DFT-LDA predicts that KSrHgAs [F-43m] has a mh* (harmonic average over directions) of 0.349 m₀.
GGA-PBEsol predicts that CdZn3Hg2S5Se [#8] has an isotropic aggregate VS of 1.945 km/s and a Debye temperature from elastic wave velocities of 230.8 K.